Computed values

calcium iridium oxide Ca3IrO6 in P21/c by r²SCAN → elastic shear modulus 62.0 GPa, tensile modulus 161 GPa, Poisson's ratio ν 0.29, density 5.31 g/cm3, modulus of hydrostatic compression 129 GPa, universal anisotropy 0.36
Mg-Nb-Fe compound MgNbFe4 in F-43m by r²SCAN → elastic shear modulus 88.0 GPa, tensile modulus 219 GPa, Poisson's ratio ν 0.25, density 6.98 g/cm3, modulus of hydrostatic compression 144 GPa, universal anisotropy 0.17